First-principles data

GaInO3 in #148 by PBEsol0 -> theoretical direct gap Eg,dir 4.187 eV; vs experimental value: GaInO3 (β-Ga2O3 type, C2/m): band gap = 3.3 eV (approximate)
Sc2GaAl2N5 in #12 by rev-vdW-DF2 -> theoretical direct gap Eg,dir 1.586 eV
TiO2 in P42/mnm, on the lattice of SnO2 by DFT (PBEsol) -> theoretical direct gap Eg,dir 1.554 eV; vs experimental value: unstrained TiO2 (anatase, I41/amd): smallest direct gap = 3.5 eV
SrPbPBr in #25 by HSE06 hybrid DFT -> theoretical direct gap Eg,dir 1.754 eV
Al4PAs3 in #25, (001) plane strained biaxially by +2.25% by HSE06@PBE -> theoretical direct gap Eg,dir 1.875 eV
CdHgSe2 in #156, (0001) plane strained biaxially by -0.5% by HSE06 hybrid DFT -> theoretical direct gap Eg,dir 0.588 eV
BiSbSeTe2 in #11, ε_biax = +2.4% in the (010) plane, all other strains zero by HSE06+D3(BJ) -> theoretical direct gap Eg,dir 0.663 eV
Si2GeN4 in P21/m, +2% uniaxial strain along [100] by GLLB-SC -> theoretical direct gap Eg,dir 5.996 eV
cubic CsSnBr3 in #221, +1% uniaxial deformation along [110] by HSE06@PBE -> theoretical direct gap Eg,dir 1.230 eV
SiCO4 in #65, external pressure of 15 GPa by HSE06@PBE -> theoretical direct gap Eg,dir 4.118 eV
HfZrO4 in #65 by HSEsol -> theoretical direct gap Eg,dir 5.210 eV
Y2ZnO4 in #160, (11-20) plane strained biaxially by -4.5% by GW (G0W0@PBE) -> theoretical direct gap Eg,dir 3.776 eV
HfSiC2 in #160 by LDA (VWN) -> theoretical direct gap Eg,dir 1.175 eV
Ba2SnTi3O9 in #123 by B3LYP -> theoretical direct gap Eg,dir 3.023 eV
AlBN2 in #26, under uniaxial strain of +3% in the [100] direction, other dimensions fixed by GW (G0W0@PBE) -> theoretical direct gap Eg,dir 5.941 eV
rock-salt SnTe in Fm-3m by RPBE -> theoretical direct gap Eg,dir 0.148 eV; vs experimental value: band gap = 0.3 eV (rock-salt, 0 K, direct)